First-principles data

With PET-OMat-S (machine-learned potential), we obtain for Ba1 F6 Mo1 (R-3, no. 148) (remark: doubtful) a C44 of 32.19 GPa, a Hill-averaged Poisson ratio of 0.350, an aggregate compressional wave velocity V_P of 4.474 km s⁻¹, a transverse elastic wave velocity in the polycrystal of 2.148 km s⁻¹ and a Debye temperature from elastic constants of 247.6 K.
With PET-OMat-S (machine-learned potential), we obtain for Mo3 N4 V1 (P-6m2, no. 187) a C44 of 230.1 GPa, a Hill-averaged Poisson ratio of 0.239, an aggregate compressional wave velocity V_P of 8.736 km s⁻¹, a transverse elastic wave velocity in the polycrystal of 5.116 km s⁻¹ and a Debye temperature from elastic constants of 791.3 K.
Calculations on Ca4 Mg1 Te5 (R-3m, no. 166) with PET-OMAD-S (machine-learned potential) yield a C44 of 32.00 GPa, a Hill-averaged Poisson ratio of 0.234, an aggregate compressional wave velocity V_P of 4.041 km s⁻¹, a transverse elastic wave velocity in the polycrystal of 2.380 km s⁻¹ and a Debye temperature from elastic constants of 252.8 K.
Calculations on Cd2HgSSe2 (P3m1) with SevenNet-0 (machine-learned potential) yield a C44 of 11.23 GPa, a Hill-averaged Poisson ratio of 0.369, an aggregate compressional wave velocity V_P of 3.276 km s⁻¹, a transverse elastic wave velocity in the polycrystal of 1.491 km s⁻¹ and a Debye temperature from elastic constants of 162.9 K.
Calculations on Ag1 Pd2 Y1 (P4/mmm, no. 123) with PET-OMat-S (machine-learned potential) yield a C44 of 40.18 GPa and a Hill-averaged Poisson ratio of 0.354.
With PET-OMAD-S (machine-learned potential), we obtain for Hf1 W3 (P4/mmm, no. 123) a C44 of 76.28 GPa, a Hill-averaged Poisson ratio of 0.355, an aggregate compressional wave velocity V_P of 4.244 km s⁻¹, a transverse elastic wave velocity in the polycrystal of 2.013 km s⁻¹ and a Debye temperature from elastic constants of 264.4 K.
Calculations on Cd1 Hg5 S2 Te4 (P3m1, no. 156) with N12 yield a C44 of 12.84 GPa, a Hill-averaged Poisson ratio of 0.341, an aggregate compressional wave velocity V_P of 2.855 km s⁻¹, a transverse elastic wave velocity in the polycrystal of 1.402 km s⁻¹ and a Debye temperature from elastic constants of 147.7 K.
Calculations on Ga1 Ir1 Mg1 Zr1 (F-43m, no. 216) with LDA yield a C44 of 103.8 GPa and a Hill-averaged Poisson ratio of 0.348.
With PBEsol, we obtain for Cd1 Cs1 Sb1 (P63/mmc, no. 194) a C44 of 10.25 GPa, a Hill-averaged Poisson ratio of 0.243, an aggregate compressional wave velocity V_P of 2.836 km s⁻¹, a transverse elastic wave velocity in the polycrystal of 1.652 km s⁻¹ and a Debye temperature from elastic constants of 160.6 K.
With PET-OMat-S (machine-learned potential), we obtain for Bi1 O1 Se1 (I4/mmm, no. 139) a C44 of 3.61 GPa and a Hill-averaged Poisson ratio of 0.392.
With PET-OMAD-S (machine-learned potential), we obtain for As1 In5 Sb4 (R3m, no. 160) a C44 of 18.02 GPa, a Hill-averaged Poisson ratio of 0.294, a hardness (Vickers, empirical estimate) of 3.108 GPa, an aggregate compressional wave velocity V_P of 3.529 km s⁻¹, a transverse elastic wave velocity in the polycrystal of 1.907 km s⁻¹ and a Debye temperature from elastic constants of 196.9 K.
Calculations on Ga1 V1 Zr1 (I4/mmm, no. 139) with PET-OMat-S (machine-learned potential) yield a C44 of 76.02 GPa and a Hill-averaged Poisson ratio of 0.321.
With MACE-MPA-0 (machine-learned potential), we obtain for Sn2Si3C4Ge (I-4m2) a C44 of 69.06 GPa, a Hill-averaged Poisson ratio of 0.307, a hardness (Vickers, empirical estimate) of 8.839 GPa, an aggregate compressional wave velocity V_P of 6.504 km s⁻¹, a transverse elastic wave velocity in the polycrystal of 3.430 km s⁻¹ and a Debye temperature from elastic constants of 465.4 K.
With MACE-MPA-0 (machine-learned potential), we obtain for Hf4 Ni1 Si1 (I422, no. 97) a C44 of 65.60 GPa, a Hill-averaged Poisson ratio of 0.319, an aggregate compressional wave velocity V_P of 4.236 km s⁻¹, a transverse elastic wave velocity in the polycrystal of 2.183 km s⁻¹ and a Debye temperature from elastic constants of 275.9 K.
With SevenNet-0 (machine-learned potential), we obtain for K2 O2 Zn1 (I4/mmm, no. 139) a C44 of 8.62 GPa, a Hill-averaged Poisson ratio of 0.306, an aggregate compressional wave velocity V_P of 4.000 km s⁻¹, a transverse elastic wave velocity in the polycrystal of 2.116 km s⁻¹ and a Debye temperature from elastic constants of 254.2 K.
Calculations on Au1 Ni1 Te1 (F-43m, no. 216) with PBEsol yield a C44 of 9.00 GPa, a Hill-averaged Poisson ratio of 0.454, an aggregate compressional wave velocity V_P of 3.434 km s⁻¹, a transverse elastic wave velocity in the polycrystal of 0.999 km s⁻¹ and a Debye temperature from elastic constants of 128.2 K.
With HSE03, we obtain for Ni1 Sr1 (P63/mmc, no. 194) a C44 of 19.14 GPa, a Hill-averaged Poisson ratio of 0.287, an aggregate compressional wave velocity V_P of 3.742 km s⁻¹, a transverse elastic wave velocity in the polycrystal of 2.045 km s⁻¹ and a Debye temperature from elastic constants of 231.7 K.
Calculations on Ba2 Sb1 (Fm-3m, no. 225) with HISS+SOC yield a C44 of 8.32 GPa, a Hill-averaged Poisson ratio of 0.308, an aggregate compressional wave velocity V_P of 2.951 km s⁻¹, a transverse elastic wave velocity in the polycrystal of 1.555 km s⁻¹ and a Debye temperature from elastic constants of 144.0 K.
With PBEsol, we obtain for Ag1 S8 Sc5 (F-43m, no. 216) a C44 of 27.10 GPa, a Hill-averaged Poisson ratio of 0.379, an aggregate compressional wave velocity V_P of 5.693 km s⁻¹, a transverse elastic wave velocity in the polycrystal of 2.516 km s⁻¹ and a Debye temperature from elastic constants of 304.8 K.
With EAM (force field), we obtain for NiPd5 (P-62m) a C44 of 37.48 GPa, a Hill-averaged Poisson ratio of 0.377, an aggregate compressional wave velocity V_P of 4.719 km s⁻¹, a transverse elastic wave velocity in the polycrystal of 2.094 km s⁻¹ and a Debye temperature from elastic constants of 289.6 K.
With PET-MAD-S 1.6 (machine-learned potential), we obtain for Cl6 Cs1 In1 K1 Y1 (R3, no. 146) a C44 of 5.90 GPa, a Hill-averaged Poisson ratio of 0.342, an aggregate compressional wave velocity V_P of 2.887 km s⁻¹, a transverse elastic wave velocity in the polycrystal of 1.414 km s⁻¹ and a Debye temperature from elastic constants of 145.6 K.
With PET-OMAD-S (machine-learned potential), we obtain for Be1 Cd2 S3 (I-4m2, no. 119) a C44 of 30.30 GPa, a Hill-averaged Poisson ratio of 0.340, an aggregate compressional wave velocity V_P of 4.823 km s⁻¹, a transverse elastic wave velocity in the polycrystal of 2.373 km s⁻¹ and a Debye temperature from elastic constants of 288.9 K.
Calculations on Hf1 Zn3 (Pm-3m, no. 221) with PBEsol yield a C44 of 82.97 GPa, a Hill-averaged Poisson ratio of 0.312, an aggregate compressional wave velocity V_P of 4.301 km s⁻¹, a transverse elastic wave velocity in the polycrystal of 2.248 km s⁻¹ and a Debye temperature from elastic constants of 299.5 K.
With PET-OMat-S (machine-learned potential), we obtain for Ag1 Mg1 Zr1 (P4/nmm, no. 129) a C44 of 46.13 GPa, a Hill-averaged Poisson ratio of 0.284, an aggregate compressional wave velocity V_P of 4.258 km s⁻¹, a transverse elastic wave velocity in the polycrystal of 2.339 km s⁻¹ and a Debye temperature from elastic constants of 282.5 K.